{"compound": "N_O in amorphous In-Zn oxide (In:Zn = 1:5)", "system": "at an O site originally bonded to Zn at 1.90 Å, Zn at 1.91 Å, Zn at 1.92 Å, In at 2.30 Å", "method": "r²SCAN", "remark": "a learned potential made the glass; not checked against measurements, and a related check on crystals missed; a single hole may be bound too weakly; one site in one model; may include the glass's own relaxation", "E_c − ε(0/-) [eV]": 0.38, "ε(0/-) − E_v [eV]": 0.54}
{"compound": "Si(001)-2×1 with all other surface sites capped by H", "system": "band of the bend of GeH bonded to Ge and two Si (2 modes per cell) at the reacting site after the step NH3(g) → NH2* + H* (at the two atoms of one dimer (bare Ge and bare Ge)), 2.4 nm² cell", "method": "r2SCAN+rVV10", "remark": "the product may have lower forms", "harmonic band position averaged over modes with intensities as weights [cm^-1]": 563, "ω_harm (D in place of H) [cm^-1]": 402}
{"compound": "Al at the Σ27 (115)[1-10] symmetric tilt grain boundary in fcc Cu", "system": "1.0 solute atoms per nm²", "method": "r²SCAN", "remark": "this method missed its lab check; may depend on the cell's size", "strongest-binding-site segregation energy, relative to the most stable site in bulk Cu (negative if bound) [eV]": -0.12}
{"compound": "a-InGaZnO4 (cooling rate 270 K/ps)", "system": "O atom (bonded to 1 In and 2 Ga; 3.02 Å from the defect) at interstitial H (charge -1; as H on metal; nearest metals Ga at 1.6 Å, Zn at 2.5 Å, Zn at 2.8 Å, Ga at 3.1 Å and Ga at 3.2 Å)", "method": "HSE06 on r2SCAN geometries", "remark": "such values missed their lab check; a learned potential made the glass; usually not the lowest form at this charge", "¹⁷O NMR quadrupolar coupling parameter C_Q [MHz]": 5.05}